Crystal  Symmetry  Method  ΔE_f [eV atom⁻¹]
MgBe3Te4  Pmn21  r²SCAN+rVV10  -0.56
LiIn9SnSe4S12  #25  r²SCAN+rVV10  -0.74
Zn11Ni9Al2O22(OH)2  #12  DFT-HSE06  -1.55
Ca3Mg2Cu2As4  #164  DFT-r2SCAN  -1.02
Mn4Pd  I4/m  DFT-r2SCAN  -0.21
ordered NiGe0.5Si0.5  #31  DFT (LDA)  -0.49
CaPbS2  #166  r²SCAN+rVV10  -1.55
Sr5Ti7O19  #51  r²SCAN+U  -3.37
InGa3Se5  #156  r²SCAN+rVV10  -0.66
HfTi2N3  #164  DFT-r2SCAN  -1.92
Pb2Sn7Te10  #123  r²SCAN+rVV10  -0.25
Si6P2S9  P-43m  DFT-HSE06  -0.59
Tm12SbTe20  #10  r²SCAN+rVV10  -1.45
Y2Zr5O13  #2  DFT-r2SCAN  -3.79
Ni6Ta2Mo2O17  R32  r²SCAN+U+rVV10  -1.92
Pd4Pt4Bi  I4/mmm  r²SCAN+rVV10  -0.11
SrLa3Cu2N4  Amm2  DFT-r2SCAN  -1.06
LiAl5Te8  #111  DFT-r2SCAN  -0.62
Mn2AsTe  #122  DFT-r2SCAN  -0.32
HoBeSi  I41md  DFT-r2SCAN  -0.68
Ni7RhAs7Se8S  P1  DFT-r2SCAN  -0.34
BiNiSe  #31  r²SCAN+rVV10  -0.27
Mg8MoCd7GaSn15As32  #1  r²SCAN+rVV10  -0.26
AgCdZnAlS4  #82  r²SCAN+rVV10  -0.88